1. ZnNi2O4 spinel, magnetic ordering: ferromagnetic: TPSS net magnetization 0.29 μB/atom
2. Sr4IrCrO8 [Cmmm, orthorhombic]: PBE+U net magnetization 0.07 μB/atom
3. Y2Co2Al2O9 [Pbam, orthorhombic]: r2SCAN meta-GGA net magnetization 0.00 μB/atom
4. CoPd6Si [P4/mmm]: DFT (PBEsol) net magnetization 0.00 μB/atom
5. MnCoPd3Ni3 [P4mm, tetragonal], +2% strain along [001], no Poisson relaxation: DFT (PBE) net magnetization 1.05 μB/atom
6. MnFe2Pd4Pt5 [Pmm2, orthorhombic], +2% uniaxial deformation along [010]: DFT (PBE) net magnetization 1.07 μB/atom
7. CuMnVO4 [Cmcm, orthorhombic]: r2SCAN meta-GGA net magnetization 0.00 μB/atom
8. FeB [Cmcm, orthorhombic]: WC net magnetization 0.66 μB/atom; vs lab value: FeB (FeB type, Pnma): saturation moment per atom = 0.56 μB (bulk magnetic measurements)
9. AuVO2 [R-3m, rhombohedral], magnetic ordering: ferromagnetic: DFT (PBEsol) net magnetization 0.25 μB/atom
10. V2MnSi [Fm-3m, cubic]: DFT (PBE) (remark: doubtful) net magnetization 0.17 μB/atom
11. Mg2GdYNi8 [R3m]: PBE+U net magnetization 0.55 μB/atom
12. Fe2NiNO [I4mm, tetragonal], under biaxial strain of -2.4% in the (100) plane: DFT (PBE) net magnetization 1.35 μB/atom
13. Mn6AuZnN2 [P4/mmm, tetragonal]: SCAN net magnetization 1.86 μB/atom
14. Ba2FeNbO6 [P4/mmm, tetragonal], under biaxial strain of +0.8% in the (110) plane: DFT (PBEsol) net magnetization 0.40 μB/atom
15. Na2MnGe2O6 [Fdd2, orthorhombic]: r2SCAN meta-GGA net magnetization 0.45 μB/atom
16. CrGaS2I2, 2D sheet: PBEsol+U net magnetization 0.50 μB/atom
17. La2Co3 [Cmce], +2.4% uniaxial strain along [001], other dimensions held: DFT (PBEsol) net magnetization 0.37 μB/atom
18. PtCoPd [P3m1, trigonal]: DFT (PBE) net magnetization 0.86 μB/atom
19. Fe6Co6PtNi [P4mm, tetragonal], +3% uniaxial deformation along [100]: DFT (PBE) net magnetization 2.01 μB/atom
20. K2CrF4 [Fmmm]: DFT (PBEsol) (remark: not the ground state) net magnetization 0.00 μB/atom
21. CuGe2SnO5 [P3m1, trigonal], under biaxial strain of +1.5% in the (0001) plane: DFT (PBE) net magnetization 0.03 μB/atom
22. SbRuFe2O6 [R3]: DFT-LDA net magnetization 0.09 μB/atom
23. MoSTe, sheet, on the lattice of HfSTe: DFT-LDA net magnetization 0.00 μB/atom
24. VNiAs [F-43m, cubic], at the lattice parameters of VNiSb: DFT (PBEsol) net magnetization 0.67 μB/atom